Simulation summary

r2SCAN predicts that Y3Sc2Ag3 (space group Immm) has a volume-specific absorption cross-section σ_abs/V of a small sphere in H₂O (400–700 nm) of 29 μm²/μm³ and a volume-specific absorption cross-section σ_abs/V of a small sphere in H₂O (700–1350 nm) of 7.3 μm²/μm³.
r2SCAN predicts that tetragonal YScMg₆ (space group P4/mmm) has an unscreened plasma frequency of 4.26 eV, a root mean square (RMS) electron velocity on the Fermi surface of 5.74 ×10⁵ m/s, a λ × ρ_0 of 16.1 ×10⁻¹⁶ Ω m², a minimum plasma frequency of 4.21 eV, a max. plasma freq. of 4.38 eV and a ρλ product along the best axis of 15.7 ×10⁻¹⁶ Ω m².